Calculated properties

At the r²SCAN level, the 180° domain wall on (100) in polar orthorhombic (Pca21) Hf₀.₅Zr₀.₅O₂ (with the tetragonal pattern reversed and the polar layers in register, cations ordered in planes that alternate along c, at -1% biaxial strain across the polar axis) (remark: not checked against measurements) shows a wall energy of 228.4 mJ/m², a barrier for the whole wall to move one step with oxygen crossing the cation plane of 38.4 mJ/m² and a ΔP across the domain wall (oxygen crossing the cation plane) of 135.1 μC/cm2.

According to HSE06 on r²SCAN+rVV10 geometries, the 180° domain wall on (010) in polar orthorhombic (Pca21) ZrO₂ (with the tetragonal pattern reversed and the polar layers shifted by half a cell, strained across the polar axis by -1.5% along a and 0% along b) (remark: not checked against measurements) has a wall energy of 208.2 mJ/m² and an energy barrier for collective wall migration by one step (O remains in its cation tetrahedron) of 311.3 mJ/m².

According to r²SCAN, the 180° domain wall parallel to (101̄0) in SiC (wurtzite, P6_3mc) (the zigzag inversion boundary IDB*, at +2% biaxial strain across the polar axis) (remark: not checked against measurements) has a wall energy of 420.6 mJ/m², a domain-wall motion barrier per unit wall area of 919.2 mJ/m² and a ΔP (across the wall) of 366.5 μC/cm2.

According to LDA on r²SCAN+rVV10 geometries, the 180° domain wall on (11-20) in wurtzite LiI (the armchair inversion boundary, at -3% biaxial strain across the polar axis) (remark: not checked against measurements) has a wall energy of 46.1 mJ/m² and a domain-wall motion barrier per unit wall area of 49.5 mJ/m².

According to r²SCAN+rVV10, the 180° domain wall parallel to (314̄0) in ZnO (wurtzite, P6_3mc) (an IDB* with a kink every 3½ cells, whose step moves those kinks, at +4% biaxial strain across the polar axis) (remark: not checked against measurements) has a wall energy of 143.5 mJ/m², a domain-wall motion barrier per unit wall area of 31.2 mJ/m², an electric field at which the barrier to whole-wall motion vanishes at 0 K of 8.9 MV/cm and a ΔP (across the wall) of 133.6 μC/cm2.

At the r²SCAN level, the 180° domain wall parallel to (101̄0) in ZnSe (wurtzite, P6_3mc) (the zigzag inversion boundary IDB*, at -3% biaxial strain across the polar axis) (remark: not checked against measurements) shows a wall energy of 169.3 mJ/m², a domain-wall motion barrier per unit wall area of 282.2 mJ/m² and a ΔP (across the wall) of 124.2 μC/cm2.

At the HSE06 on r²SCAN+rVV10 geometries level, the 180° polarization domain wall with (100) as its wall plane in ferroelectric tetragonal Pb₀.₆₆₇Sr₀.₃₃₃TiO₃ (one random arrangement of 180 sites) (remark: not checked against measurements) shows a wall energy of 79 mJ/m².

According to LDA on r²SCAN+rVV10 geometries, the 180° domain wall on (31-40) in wurtzite BeO (an IDB* with a kink every 3½ cells, whose step moves those kinks, at +2% biaxial strain across the polar axis) (remark: not checked against measurements) has a wall energy of 249.8 mJ/m² and a domain-wall motion barrier per unit wall area of 130.5 mJ/m².

At the PBEsol on r²SCAN+rVV10 geometries level, the 180° domain wall parallel to (112̄0) in Al₀.₈₃₃Y₀.₁₆₇N (wurtzite, P6_3mc) (the armchair inversion boundary, one random arrangement of 240 sites) (remark: not checked against measurements) shows a wall energy of 233 mJ/m² and an average barrier to domain-wall displacement by one step with the wall constrained to stay planar of 220 mJ/m².

At the LDA on r²SCAN+rVV10 geometries level, the 180° domain wall on (110) in polar orthorhombic (Pca21) HfO2 (a twin that exchanges a and b, by the operation (b,-a,-c)) (remark: not checked against measurements; the cell's two walls differ) shows a wall energy of 571.9 mJ/m² and an energy barrier for collective wall migration by one step (O remains in its cation tetrahedron) of 126.1 mJ/m².

According to LDA on r²SCAN+rVV10 geometries, the head-to-tail 90° domain wall on (101) in polar orthorhombic (Pca21) Zr0.75Hf0.25O2 (a twin that exchanges a and c, by the operation (c,-b,a), cations ordered with one Hf in each 12-atom cell) (remark: not checked against measurements) has a wall energy of 581.5 mJ/m² and an energy barrier for collective wall migration by one step (O remains in its cation tetrahedron) of 55.0 mJ/m².

According to HSE06 on r²SCAN+rVV10 geometries, the (101̄0) 180° domain wall in R3c LiTaO₃ (the X wall, at +1% biaxial strain across the polar axis) (remark: not checked against measurements; the cell's two walls differ) has a wall energy of 76.4 mJ/m² and a domain-wall motion barrier per unit wall area of 7.8 mJ/m².

At the PBEsol level, the 180° domain wall parallel to (213̄0) in BN (wurtzite, P6_3mc) (an IDB* with a kink every 2½ cells, whose step moves those kinks, at +4% biaxial strain across the polar axis) (remark: not checked against measurements) shows a wall energy of 762.6 mJ/m² and a ΔP (across the wall) of 401.8 μC/cm2.

According to r²SCAN+rVV10, the 180° domain wall on (010) in polar orthorhombic (Pca21) Hf₀.₉₂₉Y₀.₀₃₆Nb₀.₀₃₆O₂ (with the tetragonal pattern reversed and the polar layers in register, which is locally Pbca, one random arrangement of 168 sites) (remark: not checked against measurements) has a wall energy of -48 mJ/m².

At the HSE06 on r²SCAN+rVV10 geometries level, the 180° domain wall parallel to (112̄0) in Al₀.₉₁₇Lu₀.₀₈₃N (wurtzite, P6_3mc) (the armchair inversion boundary, one random arrangement of 240 sites) (remark: not checked against measurements) shows a wall energy of 249 mJ/m² and an average barrier to domain-wall displacement by one step with the wall constrained to stay planar of 275 mJ/m².

According to r²SCAN on r²SCAN+rVV10 geometries, the 180° domain wall on (10-10) in wurtzite Al0.833Mg0.083Si0.083N (the zigzag inversion boundary IDB*, one random arrangement of 216 sites) (remark: not checked against measurements) has a wall energy of 253 mJ/m² and an average barrier to domain-wall displacement by one step with the wall constrained to stay planar of 534 mJ/m².

At the HSE06 on r²SCAN+rVV10 geometries level, the 180° domain wall on (21-30) in wurtzite Al0.417Ga0.583N (an IDB* with a kink every 2½ cells, whose step moves those kinks, one random arrangement of 216 sites) (remark: not checked against measurements) shows a wall energy of 347 mJ/m².

At the HSE06 on r²SCAN+rVV10 geometries level, the 180° domain wall parallel to (314̄0) in AgI (wurtzite, P6_3mc) (an IDB* with a kink every 3½ cells, whose step moves those kinks) (remark: not checked against measurements; a lower form on the path isn't counted) shows a wall energy of 78.3 mJ/m² and a domain-wall motion barrier per unit wall area of 10.3 mJ/m².

At the PBEsol level, the (011) head-to-tail 90° domain wall in ferroelectric orthorhombic Hf₀.₇₅Zr₀.₂₅O₂ (Pca21) (a twin that exchanges b and c, by the operation (a,c,-b), cations ordered with one Zr in each 12-atom cell) (remark: not checked against measurements) shows a wall energy of 555.3 mJ/m², an energy barrier for collective wall migration by one step (O remains in its cation tetrahedron) of 128.9 mJ/m² and a polarization jump across the domain wall, O kept within its cation tetrahedron of 77.1 μC/cm2.

According to PBEsol, the 180° domain wall on (11-20) in wurtzite CdSe (the armchair inversion boundary, at +3% biaxial strain across the polar axis) (remark: not checked against measurements) has a wall energy of 81 mJ/m², a domain-wall motion barrier per unit wall area of 75.9 mJ/m² and a ΔP (across the wall) of 90.6 μC/cm2.

At the PBEsol level, the 180° domain wall parallel to (101̄0) in AlN (wurtzite, P6_3mc) (the zigzag inversion boundary IDB*, at -2% biaxial strain across the polar axis) (remark: not checked against measurements) shows a wall energy of 277.8 mJ/m², a domain-wall motion barrier per unit wall area of 613.9 mJ/m² and a ΔP (across the wall) of 287.4 μC/cm2.

At the r²SCAN level, the 180° polarization domain wall with (110) as its wall plane in ferroelectric tetragonal BaTiO₃ (at -1% biaxial strain across the polar axis) (remark: not checked against measurements) shows a wall energy of 22.2 mJ/m², a domain-wall motion barrier per unit wall area of 68.5 mJ/m² and a ΔP (across the wall) of 91.2 μC/cm2.

At the LDA on r²SCAN+rVV10 geometries level, the 180° domain wall on (31-40) in wurtzite ZnS (an IDB* with a kink every 3½ cells, whose step moves those kinks, at -4% biaxial strain across the polar axis) (remark: not checked against measurements) shows a wall energy of 265.3 mJ/m² and a domain-wall motion barrier per unit wall area of 100.0 mJ/m².

At the PBEsol on r²SCAN+rVV10 geometries level, the 180° domain wall on (010) in polar orthorhombic (Pca21) Zr₀.₉₁₁Si₀.₀₈₉O₂ (with the tetragonal pattern reversed and the polar layers in register, which is locally Pbca, one random arrangement of 168 sites) (remark: not checked against measurements; a lower form on the path isn't counted) shows a wall energy of 43 mJ/m².